Simulation summary

Crystal	Symmetry	System	Method	Ionisation energy [eV]
ScInN2	P4/mmm	(110) surface, 4.6 Å film	HSE	4.13